DFT results

[PET-OMat-S (machine-learned potential)] PbCdSeTe [R3m], neutral Se-on-Te antisite, under +3% of biaxial strain in the (0001) plane (on the ordered crystal's own axes), 28-atom cell, from the pure elements: formation enthalpy = -0.32 eV
[DFT (PBEsol)] WIrO₆ [P4/mmm], neutral tungsten-site vacancy, 32-atom supercell, elemental reference states (remark: doubtful: it includes the strain energy of another functional's geometry): formation enthalpy = 14.31 eV
[MACE-MPA-0 (machine-learned potential)] Ti₂RuNiSi₂ [R3̄m], neutral silicon-on-nickel antisite defect, 24-atom supercell, elemental reference states: formation enthalpy = 1.18 eV
[PET-OMAD-S (machine-learned potential)] WZrS3Se [P3m1], neutral S-on-Se antisite, 24-atom cell, from the pure elements (remark: doubtful: it includes the strain energy of another functional's geometry): formation enthalpy = -0.26 eV
[PBE+D3(BJ)] HfTiTe₄ [P3̄m1], neutral titanium-on-tellurium antisite defect (next to 3 Hf), 24-atom supercell, elemental reference states: formation enthalpy = 3.26 eV
[PBE+D3(BJ)] WMoS₄ [R3m], neutral tungsten-site vacancy, 24-atom supercell, elemental reference states: formation enthalpy = 6.43 eV
[PET-OMat-S (machine-learned potential)] Si₃CGe₂ [P3m1], neutral silicon-site vacancy (next to 1 C), 24-atom supercell, elemental reference states: formation enthalpy = 1.86 eV
[SevenNet-0 (machine-learned potential)] PtNiSi2 [Pmn21], neutral Pt vacancy, 32-atom cell, from the pure elements: formation enthalpy = 1.88 eV